According to ωB97M-V//ωB97X-D3(BJ), the gas-phase oxidative addition MoHCp(CO)2 + CH3OH → MoH2(CH3O)Cp(CO)2 has a Eckart tunneling factor at the highest transition state (100 °C) of 2.2, a Eckart tunneling factor at the highest transition state (200 °C) of 1.7, a Eckart tunneling factor at the highest transition state (300 °C) of 1.4 and a Eckart tunneling factor at the highest transition state (400 °C) of 1.3.
At the LAK on r2SCAN geometries level, an O atom (bonded to 3 In at 2.05 to 2.10 Å) in amorphous In-Zn oxide (In:Zn = 5:1) (defect-free, quenched sample 7) (remark: such values missed their lab check; a learned potential made the glass) shows a quadrupole coupling C_Q of ¹⁷O of 4.30 MHz.
According to r2SCAN molecular dynamics, one impact of a neutral 50 eV Ar atom on clean (110)-oriented molybdenum surface (normal incidence, impact parameters 0.87 Å to top-layer Mo and 0.84 Å to Mo at depth 2.1 Å, slab at 0 K, depth measured from the topmost host atom, positive inward) (remark: one trajectory, not a mean) has a kinetic energy of the slab (at 0.8 fs) of 0.00 eV, a kinetic energy of the slab (at 5 fs) of 0.00 eV, a kinetic energy of the slab (at 9.2 fs) of 0.00 eV, a kinetic energy of the slab (at 13.4 fs) of 0.00 eV, a kinetic energy of the slab (at 17.7 fs) of 0.12 eV and a kinetic energy of the slab (at 23 fs) of 6.50 eV.
At the PBE0-D3(BJ)/SMD//B3LYP-D4 level, Si-Si bond scission by HF<sub>2</sub>⁻(aq) at the SiH<sub>2</sub>-SiH<sub>2</sub> unit of cyclo-SiH<sub>2</sub>(SiH<sub>2</sub>)<sub>5</sub> (a molecular model of a-Si) (3 additional explicit H₂O, etchant at 1 mol L⁻¹, associative reaction path) (remark: this method missed its lab check) shows a Gibbs energy barrier at 25 °C (largest rise from the reactants or any minimum reached first) of 107.0 kJ/mol and a log10 of the Eyring rate per bond in s⁻¹ (25 °C, 1 mol/L of etchant) of -6.0.